Calculated properties

DFT-HSE06 run on Cu3POSe3 in Cm, F on Se's site, site 2a at 1.0 0 0.36 finished: (+1/−1) charge transition level above the VBM = 0.52 eV, (+1/−1) charge transition level below the CBM = 0.75 eV
DD-RSH-CAM run on MgCdSn2As4 in I-4, As vacancy finished: (+1/0) charge transition level above the VBM = 0.44 eV, donor ionization energy (+1/0) = 0.51 eV, acceptor ionization energy (0/−1) = 0.70 eV, (0/−1) charge transition level below the CBM = 0.25 eV
r2SCAN with HSE06 band edges run on orthorhombic yttrium tungstate, W-on-Y antisite (W_Y) (remark: further charges may be stable) finished: (+3/+2) charge transition level above the VBM = 2.04 eV, (+3/+2) charge transition level below the CBM = 4.11 eV, (+2/+1) charge transition level above the VBM = 3.04 eV, (+2/+1) charge transition level below the CBM = 3.12 eV, (+1/0) charge transition level above the VBM = 3.95 eV, donor ionization energy (+1/0) = 2.20 eV
r2SCAN with HSE06 band edges run on scheelite-type potassium pertechnetate, vanadium-for-Tc substitution finished: (+1/0) charge transition level above the VBM = 2.34 eV, donor ionization energy (+1/0) = 2.43 eV, (−1/−2) charge transition level below the CBM = 0.15 eV
DD-RSH-CAM run on Al2SbAs in I-42d, O-for-Sb substitution (O_Sb) (remark: further charges may be stable) finished: (+1/−1) charge transition level above the VBM = 1.00 eV, (+1/−1) charge transition level below the CBM = 0.91 eV
DFT-HSE06 run on h-BN in P63/mmc, interstitial Al (remark: further charges may be stable) finished: (−1/−2) charge transition level above the VBM = 5.43 eV, (−1/−2) charge transition level below the CBM = 0.09 eV
r2SCAN with HSE06 band edges run on double perovskite strontium magnesium molybdate in I4/m, Li-for-Sr substitution (Li_Sr) finished: acceptor ionization energy (0/−1) = 0.93 eV, (0/−1) charge transition level below the CBM = 2.61 eV
r2SCAN with HSE06 band edges run on Ca3Al2As4 in C2/c, Al-on-As antisite (Al_As), Wyckoff site 8f, x = 0.11, y = 0.33, z = 0.48 finished: (+1/0) charge transition level above the VBM = 0.31 eV, donor ionization energy (+1/0) = 1.42 eV, acceptor ionization energy (0/−1) = 0.61 eV, (0/−1) charge transition level below the CBM = 1.11 eV
r2SCAN with HSE06 band edges run on Ca3HfZr2N6 in C2/m, Nb-for-Hf substitution (Nb_Hf) (remark: further charges may be stable) finished: (+1/0) charge transition level above the VBM = 1.41 eV, donor ionization energy (+1/0) = 0.00 eV
r2SCAN with HSE06 band edges run on NaCl-type strontium oxide, Cl-for-O substitution (Cl_O) (remark: further charges may be stable) finished: (+1/0) charge transition level above the VBM = 4.77 eV
DFT-HSE06 run on chalcopyrite copper indium telluride, H interstitial (H_i) finished: (+1/−1) charge transition level above the VBM = 0.54 eV, (+1/−1) charge transition level below the CBM = 0.48 eV
DFT-HSE06 run on luzonite-type In3GaAs4 in P-43m, As on Ga's site (remark: further charges may be stable) finished: (+2/+1) charge transition level above the VBM = 0.35 eV, (+2/+1) charge transition level below the CBM = 0.23 eV